| crystal | case | theory | remark | result |
|---|---|---|---|---|
| CF2C(O)CHC(CF)O* → CC(O)CHC(CF2)O* + F* on Cu(111) | - | RPBE//rev-vdW-DF2 | - | activation energy from the adsorbed reactant 0.65 eV |
| Mo(CH2CHCH2)* → Mo(CH2CCH2)* + H* on Mo(111) | - | rev-vdW-DF2 | this method missed its lab check | activation energy from the adsorbed reactant 0.77 eV |
| the reaction Ru(dmbd)* → Ru* + dmbd* on Ru(0001) | dmbd: 2,3-dimethylbutadiene | optB88-vdW//rev-vdW-DF2 | the same calculation in rev-vdW-DF2 missed its lab check; DFT didn't follow the whole path | activation energy from the adsorbed reactant 0.87 eV |
| RhO2* → RhO* + O* on Rh(211) | - | optB88-vdW//rev-vdW-DF2 | the same calculation in rev-vdW-DF2 missed its lab check | activation energy from the adsorbed reactant 0.29 eV |
| reaction Hhfac* → hfac* + H* on Ir(211) | Hhfac: hexafluoroacetylacetone (enol), hfac: hexafluoroacetylacetonate | rev-vdW-DF2 | this method missed its lab check | activation energy from the adsorbed reactant 0.78 eV; apparent activation energy relative to the gas-phase reactant -1.63 eV |